Computed values

- Ba<sub>2</sub>SrSiO<sub>5</sub> [No. 140]: r²SCAN+D3(BJ) (remark: doubtful: the cell and its end members may not have kept one structure) mixing enthalpy with respect to I4/mcm Ba<sub>3</sub>SiO<sub>5</sub> and I4/mcm Sr<sub>3</sub>SiO<sub>5</sub> 62.69 meV/atom